Calculated properties

When the reaction OH* + tBuOH → OtBu* + H2O (surface group's replacement) on monoclinic HfO2(-111) hydroxylated to 2.3 terminal OH/nm² and 2.3 bridging OH/nm² (1.31 nm² cell) is calculated with r²SCAN+rVV10 (remark: not checked against measurements; a lower path may exist; the barrier may be largely the molecule's release from another site), the forward barrier from the adsorbed state is 0.44 eV, the E(TS) − E(separated reactants) is -1.05 eV, the reverse barrier from the adsorbed products is 0.02 eV and the overall activation energy (maximum energy increase from any state to any later state, including desorption) is 1.41 eV.
When the etch step *AsH + HF(g) → F (on 1 In) + *AsH-H (HF splitting its H-F bond; once the site has reacted with 1 HF) on bare InAs(110) (1.57 nm² cell) is calculated with HSE06-D3(BJ)//r²SCAN+rVV10 (remark: not checked against measurements; a higher saddle may lie on the way; the saddle covers only a later part of the step), the forward barrier from the adsorbed state is 1.32 eV and the ΔE‡ measured from the separated reactants is 0.24 eV.
When the reaction MgCp2 → Mg(C5H5)* + C5H5* (dissociative adsorption) on bare Ge(100) surface with buckled (asymmetric) dimers ordered p(2×2) (1.28 nm² cell) is calculated with HSE06-D3(BJ)//r²SCAN+rVV10 (remark: r2SCAN+rVV10 missed its lab check on barriers), the barrier height with respect to an intermediate is 0.52 eV, the apparent barrier referenced to separated reactants is -1.00 eV, the reverse activation energy from an intermediate is 0.45 eV and the overall energy barrier (largest rise from any state to a later one) is 0.52 eV.
We ran ωB97M-V//r²SCAN+rVV10 with a CCSD(T) cluster correction on the etch step (*O)2SiF2 + HF(g) + NH3(g) → (*O)SiF3 + *OH + NH3(g) (HF breaking the Si-O back bond, with NH3 as the proton's relay) on hydroxylated α-quartz SiO2(0001) surface with a geminal silanol density of 9.7 OH/nm² (1.44 nm² cell) (remark: r2SCAN+rVV10 missed its lab check on barriers; a barrierless path may exist; a higher saddle may lie on the way; the saddle covers only a later part of the step) and found that its activation energy Ea, referenced to the adsorbed state is 1.04 eV and its energy of the TS referenced to the separated reactants is -0.24 eV.
We ran ωB97M-V//r²SCAN+rVV10 on the reaction NH3(g) → NH2* + H* (dissociative adsorption; NH2 goes to the Ga atom and H to the As atom) at two bonded surface atoms (bare Ga and bare As) on clean (110)-oriented GaAs surface (1.35 nm² cell) (remark: r2SCAN+rVV10 missed its lab check on barriers) and found that its Ea (relative to the adsorbed state) is 2.32 eV, its apparent barrier referenced to separated reactants is 0.99 eV and its reverse barrier is 1.20 eV.
We ran RPBE//r²SCAN+rVV10 on the ligand transfer F* + CCl4 → Cl* + CFCl3, which hands Cl to a top Zr atom (originally bonded to 6 F) on β-ZrF4(-111) (1.80 nm² cell) (remark: r2SCAN+rVV10 missed its lab check on barriers; a lower path may exist; the saddle may be that of another motion) and found that its activation energy Ea, referenced to the adsorbed state is 1.16 eV, its energy of the TS referenced to the separated reactants is 1.61 eV, its reverse barrier from the adsorbed products is 1.17 eV and its overall energy barrier, desorption included (largest energy rise from any state to any later state) is 1.61 eV.
When the reaction C(CH3)3* → H* + CH2C(CH3)2(g) (β-hydride elimination; the group's β H atom goes to a surface Sb atom that is bonded to its site) at two bonded surface atoms (Ga-C(CH3)3 and bare Sb) on otherwise adsorbate-free GaSb(110) surface (1.58 nm² cell) is calculated with HSE06-D3(BJ)//r²SCAN+rVV10 (remark: not checked against measurements; a lower path may exist), the barrier height with respect to the start of the path is 1.90 eV and the reverse barrier from the adsorbed products is 0.52 eV.
We ran HSE06-D3(BJ)//r²SCAN+rVV10 on the reaction CH3(g) + H* → CH4(g) (abstraction by a radical) at a surface Si atom on H-covered Si(111) (1.15 nm² cell) (remark: r2SCAN+rVV10 missed its lab check on barriers) and found that its Ea (relative to the adsorbed state) is 0.06 eV, its apparent barrier referenced to separated reactants is -0.07 eV, its reverse barrier from the adsorbed products is 1.38 eV and its overall activation energy, largest rise from any state to a later one, with desorption included is 0.13 eV.
We ran r²SCAN+rVV10 on the etch step *Al + *OH + HCl(g) + H2O(g) → *Al-Cl + H2O(g) + H2O(g) (HCl turning OH into H2O, with H2O as the proton's relay) on hydroxylated α-Al2O3(0001), with 5.1 terminal OH and 5.1 bridging OH per nm² (1.37 nm² cell) (remark: not checked against measurements; a higher saddle may lie on the way; the saddle covers only a later part of the step) and found that its activation barrier with respect to the path's initial configuration is 0.29 eV, its ΔE‡ measured from the separated reactants is -1.82 eV and its overall activation energy (maximum energy rise from any state to any later state, desorption included) is 1.87 eV.
We ran r²SCAN+rVV10 on the reaction O-H* + Zr(NEtMe)4 → O-Zr(NEtMe)3* + HNEtMe (first ligand exchange) on non-crystalline Ta2O5 with 4.7 surface OH per nm² (1.27 nm² cell) (remark: this method missed its lab check on barriers; no saddle was found; one patch of a glass that a learned potential made) and found that its barrier height with respect to the start of the path is 0.00 eV.
We ran r²SCAN+rVV10 on the etch step (*N)2SiF2 + HCl(g) → (*N)SiClF2 + *NH (HCl breaking the Si-N back bond; once the site has reacted with 1 HF) on amorphous Si3N4 with NH2 and NH surface densities of 4.3 and 4.3 nm⁻² (at the Si that starts bonded to F at 1.59, F at 1.61, N at 1.73 and N at 1.75 Å, whose 1.73 Å bond breaks, 1.16 nm² cell) (remark: this method missed its lab check on barriers; a higher saddle may lie on the way; a proton is already shared or passed in the adsorbed state; its edge-sharing tetrahedra may be unusually reactive; one patch of a glass that a learned potential made; one site of one small amorphous model; the surface is metastable, as it has a lower form) and found that its forward barrier from the adsorbed state is 1.82 eV.
We ran RPBE//r²SCAN+rVV10 on the etch step F2(g) → F (on 1 O) + F (on 1 Ti) (F2 breaking its F-F bond) on bare anatase TiO2(101) (1.16 nm² cell) (remark: not checked against measurements) and found that its forward barrier from the adsorbed state is 0.08 eV, its ΔE‡ measured from the separated reactants is 0.19 eV, its reverse barrier is 1.73 eV and its overall energy barrier (largest rise from any state to a later one) is 0.19 eV.
We ran r²SCAN+rVV10 on the etch step Cl2(g) → Cl (on the site's neighbour Ge) + Cl (on the site's own Si), with the surface's Si-Ge parted (the first reaction of Cl2 near the Si-Si back bond of (*Ge)(*GeH)(*Si)SiH) on (2×1)-reconstructed Si0.5Ge0.5(100) surface with each dimer atom terminated by one hydrogen atom (at a site with one Si that starts bonded to H at 1.49, Si at 2.36, Ge at 2.40 and Ge at 2.45 Å, 1.22 nm² cell) (remark: this method missed its lab check on barriers; another bond may react more easily; one random arrangement of the alloy) and found that its forward barrier from the adsorbed state is 0.32 eV, its ΔE‡ measured from the separated reactants is 0.05 eV, its reverse barrier is 3.32 eV and its overall energy barrier (largest rise from any state to a later one) is 0.32 eV.
When the ligand transfer F* + PCl3 → Cl* + PFCl2, which hands Cl to a top Li atom (originally bonded to 5 F) on LiF surface with (100) orientation (1.18 nm² cell) is calculated with ωB97M-V//r²SCAN+rVV10 (remark: r2SCAN+rVV10 missed its lab check on barriers; the products lie above the transition state; the saddle covers only part of the step), the activation energy Ea, referenced to the adsorbed state is 1.55 eV and the energy of the TS referenced to the separated reactants is 1.13 eV.
When the reaction As-Se + HF → As-F + H-Se of one molecule with one As-Se bond in amorphous phase of As2Se3 (at the bond with the lowest transition state found) is calculated with rev-vdW-DF2 on r²SCAN+rVV10 geometries (remark: barely checked against measurements; a learned potential made the glass; probably about 0.2 eV too low, to judge by coupled cluster on molecules), the barrier height from the molecule's lowest-energy configuration adjacent to the bond is 0.69 eV.
We ran RPBE//r²SCAN+rVV10 on the reaction Sn (second layer) + Ge (top layer) → Sn (top layer) + Ge (second layer) (direct exchange between the top two layers; the two bonded atoms swap places directly, with no adatom or vacancy to help) on H-covered Ge(001)-2×1 (2.56 nm² cell) (remark: not checked against measurements) and found that its activation barrier, largest rise from a minimum to a saddle is 2.15 eV and its reverse reaction barrier, largest minimum-to-saddle-point rise is 2.17 eV.
We ran ωB97M-V//r²SCAN+rVV10 on the reaction H* + H* → H2(g) (recombinative desorption) at two top atoms that face each other across a trough (In-H and Sb-H) on otherwise adsorbate-free InSb(110) surface (1.80 nm² cell) (remark: r2SCAN+rVV10 missed its lab check on barriers) and found that its ΔE‡ is 0.98 eV and its reverse barrier from the adsorbed products is 1.63 eV.
We ran RPBE//r²SCAN+rVV10 on the ligand transfer F* + AlH(CH3)2 → H* + AlF(CH3)2, which hands H to a top Hf atom (originally bonded to 6 F) on amorphous HfF4 (1.39 nm² cell) (remark: r2SCAN+rVV10 missed its lab check on barriers; a lower path may exist; one site of one small amorphous model; the barrier may be largely the molecule's release from another site) and found that its activation energy Ea, referenced to the adsorbed state is 1.17 eV, its energy of the TS referenced to the separated reactants is 0.07 eV, its reverse barrier from the adsorbed products is 0.46 eV and its overall energy barrier, desorption included (largest energy rise from any state to any later state) is 1.46 eV.
When the ligand transfer F* + Ga(CH3)3 → CH3* + GaF(CH3)2, which hands CH3 to a top La atom (originally bonded to 9 F) on LaF3 surface with (0001) orientation (1.33 nm² cell) is calculated with RPBE//r²SCAN+rVV10 (remark: r2SCAN+rVV10 missed its lab check on barriers; a higher saddle may lie on the way; a lower path may exist), the activation energy Ea, referenced to the adsorbed state is 1.64 eV, the energy of the TS referenced to the separated reactants is 1.86 eV and the reverse barrier from the adsorbed products is 0.12 eV.
We ran PBE0-D3(BJ) on r²SCAN+rVV10 geometries on the reaction La-O + H2 → La-H + H-O of one molecule with one La-O bond in amorphous phase of La2Si2O7 (at one 2.53 Å bond picked as typical, with the attacked La bonded to 8 O, and the leaving O to 4 La at angles of 93°, 103° and 111° to the bond) (remark: barely checked against measurements; a learned potential made the glass; other bonds change too; probably about 0.2 eV too low, to judge by coupled cluster on molecules; the search is unsure in glasses with a metal) and found that its barrier height from the molecule's lowest-energy configuration adjacent to the bond is 1.59 eV.
When the reaction Cl* + H* → HCl (ligand's removal by adsorbed hydrogen; following HCl → Cl* + H*) on Al(111) clean surface (1.10 nm² cell) is calculated with RPBE//r²SCAN+rVV10 (remark: not checked against measurements), the ΔE‡ is 1.09 eV and the reverse barrier from the adsorbed products is 0.37 eV.
When the reaction Al-O + NH3 → Al-NH2 + H-O of one molecule with one Al-O bond in amorphous phase of Al2SiO5 (at one 1.8 Å bond picked as typical, with the attacked Al bonded to 4 O, and the leaving O to 3 Al at angles of 123° and 127° to the bond) is calculated with r²SCAN on r²SCAN+rVV10 geometries (remark: barely checked against measurements; a learned potential made the glass; other bonds change too; probably about 0.2 eV too low, to judge by coupled cluster on molecules; the search is unsure in glasses with a metal; includes the molecule's move from another atom, where it may react more easily; the attacked bond doesn't fully break), the barrier height from the molecule's lowest-energy configuration adjacent to the bond is 0.88 eV.
When the reaction Sb (adatom) + P (top layer) → Sb (top layer) + P (adatom) (an adatom's exchange into the top layer) on clean InP(110) (1.47 nm² cell) is calculated with r²SCAN+rVV10 (remark: not checked against measurements), the ΔE‡ is 1.00 eV and the reverse activation energy from an intermediate is 0.49 eV.
When the etch step (*C)3CH + HCl(g) → (*C)3CCl + H2(g) (HCl replacing H) on diamond(111):H at one monolayer, one H bonded to each outermost C atom (0.88 nm² cell) is calculated with HSE06-D3(BJ)//r²SCAN+rVV10 with a ωB97M-V cluster correction (remark: r2SCAN+rVV10 missed its lab check on barriers; the saddle may be that of another motion), the forward barrier from the adsorbed state is 3.23 eV, the ΔE‡ measured from the separated reactants is 3.09 eV, the reverse barrier from the adsorbed products is 2.50 eV and the overall activation energy (maximum energy rise from any state to any later state, desorption included) is 3.23 eV.